DFT results

## reactant complex of the gas-phase oxygen transfer PtCl2(CO) + N2O → PtOCl2(CO) + N2, 2S+1 = 1
ωB97X-D3(BJ) results
r(N–O) of the scissile bond: 1.21 Å
N-O MBO (bond broken on reaction): 1.41
Pt–O distance (bond formed in the reaction): 2.19 Å
MBO of the Pt–O bond that forms in the reaction: 0.24

## the transition state of the gas-phase oxygen transfer PtCl2(CO) + N2O → PtOCl2(CO) + N2, singlet path
ωB97X-D3(BJ) results
interatomic distance R(N-O) of the cleaving bond: 1.71 Å
order of the breaking nitrogen-oxygen bond from Mayer analysis: 0.45
length of the developing platinum–oxygen bond: 1.91 Å
Mayer bond order (MBO) of the Pt–O bond being formed: 0.87

## reactant complex of the gas-phase oxygen transfer MoCp2 + N2O → MoOCp2 + N2, triplet electronic state
ωB97X-D3(BJ) results
r(N–O) of the scissile bond: 1.18 Å
N-O MBO (bond broken on reaction): 1.70
Mo–O distance (bond formed in the reaction): 4.19 Å
MBO of the Mo–O bond that forms in the reaction: 0.00

## reactant complex of the gas-phase oxygen transfer RhCl(CO)2 + N2O → RhOCl(CO)2 + N2, 2S+1 = 1
ωB97X-D3(BJ) results
r(N–O) of the scissile bond: 1.17 Å
N-O MBO (bond broken on reaction): 1.88
Rh–O distance (bond formed in the reaction): 4.35 Å
MBO of the Rh–O bond that forms in the reaction: 0.00